{"formula": "HfZrO4", "sg": "No. 2", "case": "barium dopant on a hafnium site (Ba_Hf), an ordered alloy", "xc": "hybrid DFT (HSE06)", "remark": "this charge state isn't settled", "distance from the Ba atom to its nearest neighbour, O (charge +2) [Å]": 2.36, "displacement of the Ba atom from the lattice site (charge +2) [Å]": 0.83, "distance from the Ba atom to its nearest neighbour, O (charge +1) [Å]": 2.37, "displacement of the Ba atom from the lattice site (charge +1) [Å]": 0.58, "distance from the Ba atom to its nearest neighbour, O (charge 0) [Å]": 2.36, "displacement of the Ba atom from the lattice site (charge 0) [Å]": 0.62}
{"formula": "fluorine-terminated (0001) surface of α-quartz SiO2 (9.7 F atoms per nm²)", "case": "etch step (*O)SiF3 + *Si-F → *O-*Si + SiF4(g) (SiF4 leaving, with a neighbour's F; once the site has reacted with 1 HF), 1.44 nm² cell", "xc": "r2SCAN+rVV10", "change in the cell's outward dipole (at the transition state, from the surface before the step) [e Å]": -0.14, "change in the cell's outward dipole (after the step, with any gaseous product gone, from the surface before the step) [e Å]": 0.13}
{"formula": "polar orthorhombic (Pca21) ZrO2 with La on 12.5% of the cation sites and compensating vacancies on 3.12% of the O sites", "case": "clamped to the polar phase's (111) plane at 0% biaxial strain, in its own lowest orientation, one quasi-random Zr28La4O62 cell", "xc": "r2SCAN+rVV10", "remark": "the best-oriented polar phase is strongly distorted", "volume per cation site [Å³]": 35.25, "mean in-plane stress (positive if tensile) [GPa]": 0.4}
{"formula": "aqueous conversion of [Mo(C2H3O2)(OH)3(H2O)2] (distorted octahedral, triplet, ligand bound by 1 carboxyl O) to [MoO(C2H3O2)(OH)(H2O)3] (octahedral, singlet, ligand bound by 1 carboxyl O)", "case": "balanced by liquid water; ligand, in any protonation state: acetate", "xc": "PBE0-D3(BJ)/SMD//B3LYP-D4 with no outer waters", "remark": "not checked against measurements", "standard Gibbs energy change at 25 °C [kJ/mol]": 36.2}
{"formula": "InGaZnO4", "sg": "No. 10", "case": "complex of a tin dopant on a gallium site and a tungsten dopant on an indium site (Sn_Ga–W_In), with its cations ordered, on the In site with 6 O neighbours at a mean 2.19 Å, net spin 1 μB at charge +3 and 2 μB at charge +2", "xc": "DD-r2SCAN", "remark": "the same atoms are lower as another defect; the pair isn't bound at some charges; such values missed their lab check", "relaxation energy (charge +3, from the geometry of charge +2) [eV]": 1.01, "Huang Rhys factor (charge +3, from the geometry of charge +2)": 28, "effective phonon energy (charge +3, along the +3/+2 configuration coordinate) [meV]": 31, "relaxation energy (charge +2, from the geometry of charge +3) [eV]": 1.06, "Huang Rhys factor (charge +2, from the geometry of charge +3)": 30, "effective phonon energy (charge +2, along the +3/+2 configuration coordinate) [meV]": 30}
{"formula": "initially bare Ge(100), with buckled dimers (p(2×2)), then modified (added HCl: 0.8 per nm²)", "case": "recoil ejection of GeCl from the surface, kick along the outward normal to the group GeCl as a whole, which has 3 Ge-Ge bonds to the surface and whose Ge lies 2.04 Å below the highest atom, 1.28 nm² cell at 0 K, one trajectory after a recoil of 6.716 eV", "xc": "r2SCAN molecular dynamics", "kinetic energy of the GeCl along the normal (at 16.19 fs) [eV]": 5.89, "kinetic energy of the GeCl along the normal (at 31.59 fs) [eV]": 4.47, "kinetic energy of the GeCl along the normal (at 51.39 fs) [eV]": 3.24, "kinetic energy of the GeCl along the normal (at 73.39 fs) [eV]": 2.46, "kinetic energy of the GeCl along the normal (at 99.79 fs) [eV]": 1.81, "kinetic energy of the GeCl along the normal (at 128.39 fs) [eV]": 1.31}
{"formula": "Mo(PF3)5 adsorbed on Si-terminated Mo5Si3(110)", "xc": "r2SCAN+rVV10//rev-vdW-DF2", "remark": "the same calculation in rev-vdW-DF2 missed its lab check", "formation energy (against Mo(s), HF(g), PH3(g) and H2(g)) [eV]": -11.51}
{"formula": "Si(111):Br (1 Br per top Si)", "case": "etch step (*Si)3SiBr + HCl(g) → (*Si)2SiBrCl + *SiH (HCl breaking the Si-Si back bond), 1.15 nm² cell", "xc": "HSE06-D3(BJ)//r2SCAN+rVV10", "remark": "r2SCAN+rVV10 missed its lab check on barriers", "activation barrier (from the adsorbed state) [eV]": 3.70, "transition-state energy (relative to the separated reactants) [eV]": 3.51, "reverse barrier [eV]": 1.58, "overall barrier (largest rise from any state to a later one) [eV]": 3.70}
{"formula": "free-standing rutile (P42/mnm) TiO2(110) slab with 6 cation layers", "case": "2×1 cell, bare, doped with 1 Mg for Ti and 1 O vacancy per 38 Å² cell, dopants in the second cation layer", "xc": "r2SCAN+rVV10", "remark": "not checked against measurements", "mean change on doping in the bond vectors of cation layer 1 (counted from the face near the dopants) [Å]": 0.33, "mean change on doping in the bond vectors of cation layer 2 (counted from the face near the dopants) [Å]": 0.30, "mean change on doping in the bond vectors of cation layer 3 (counted from the face near the dopants) [Å]": 0.12, "mean change on doping in the bond vectors of cation layer 4 (counted from the face near the dopants) [Å]": 0.06, "mean change on doping in the bond vectors of cation layer 5 (counted from the face near the dopants) [Å]": 0.03, "mean change on doping in the bond vectors of cation layer 6 (counted from the face near the dopants) [Å]": 0.01}
{"formula": "interstitial H near the interface of pseudomorphic Si on Si0.75Ge0.25(001)", "case": "4.1 Å into the Si from interface 1, bonded to 2 Si at charge +1, bonded to 1 Si at charge -1", "xc": "hybrid DFT (HSE06)", "remark": "one site in one model; shallow levels aren't counted", "stable charge with the Fermi level at the VBM of Si0.75Ge0.25 [e]": 1, "stable charge with the Fermi level at the CBM of Si0.75Ge0.25 [e]": -1}
{"formula": "a-In–Ga–Zn–O with cation ratio In:Ga:Zn = 1:1:4", "case": "O atom (bonded to 2 In, 1 Ga and 1 Zn; 3.98 Å from the defect) at interstitial H (charge -1; as H on metal; nearest metals Zn at 1.9 Å, In at 1.9 Å, Zn at 2.2 Å, Zn at 2.5 Å and Zn at 3.2 Å)", "xc": "DFT (r2SCAN)", "remark": "not checked against measurements; a learned potential made the glass; usually not the lowest form at this charge; includes a lasting rearrangement of the glass; without the cell's charged background, about 0.2 eV higher per unit of positive charge; with the core hole its sign may differ", "initial-state O 1s binding-energy shift (relative to its element's mean in the defect-free film) [eV]": -0.07, "initial-state O 1s binding-energy shift (relative to the same atom without the defect) [eV]": -0.08}
{"formula": "reaction NiCp(NO)* → Ni(NO)* + (Cp)* on Ni/Si-terminated NiSi(111) precovered with 5.2 CH3 per nm²", "case": "1.16 nm² cell", "xc": "harmonic transition-state theory on optB88-vdW//rev-vdW-DF2", "remark": "the same calculation in rev-vdW-DF2 missed its lab check on clean surfaces' barriers; the layer rearranges into a higher form than its reference, and a lower one may exist; an adsorbed state may be short-lived; a lower path may have been missed; may be too fast, as any rise to the separated fragments isn't counted", "log10 of the forward rate constant in s⁻¹ (200 °C)": -4.1, "log10 of the forward rate constant in s⁻¹ (300 °C)": -0.9, "log10 of the forward rate constant in s⁻¹ (400 °C)": 1.4}
{"formula": "a free-standing (0001) film of 7 cation layers cut from wurtzite (P63mc) ZnO", "case": "2×2 cell, with 2 × (OH⁻ added on the positive face and H⁺ added on the negative face), doped with 1 In for Zn and 1 N for O per 36 Å² cell, dopants in the middle layers", "xc": "LDA on r2SCAN+rVV10 geometries", "remark": "not checked against measurements", "solution energy (taking up bixbyite In2O3 and NH3 and giving off wurtzite ZnO and H2O) [eV per In]": 2.081}
{"formula": "gas-phase reaction [Zn(OMe)2]2 → 2 Zn(OMe)2", "xc": "a collision-limit estimate on CCSD(T)//PBE0-D3(BJ)", "remark": "not checked against measurements", "log10 of an upper bound on the high-pressure rate constant in s⁻¹ (200 °C)": -1.8, "log10 of an upper bound on the high-pressure rate constant in s⁻¹ (300 °C)": 1.8, "log10 of an upper bound on the high-pressure rate constant in s⁻¹ (400 °C)": 4.4}
{"formula": "extra K atom in amorphous hydrogenated SiC (SiC:H) containing 42% H", "case": "charge +1, mean over cells", "xc": "RPA on r2SCAN's orbitals", "remark": "not checked against measurements; the glass is a bond-switching model; from 1 of 3 cells", "change from r2SCAN in the barrier to migrate 10 Å from its lowest site [eV]": -0.02}
{"formula": "monoclinic ZrO2", "sg": "P21/c", "case": "N on O's site next to Y on Zr's site, in its lowest form at each charge", "xc": "DD-r2SCAN", "remark": "its two charges lie on unlike sites or axes; not checked against measurements", "transition level above valence band (+4/+3) [eV]": 1.06, "pressure coefficient of the transition level's height above the valence band (+4/+3) [meV/GPa]": -27, "pressure coefficient of the transition level's depth below the conduction band (+4/+3) [meV/GPa]": 29}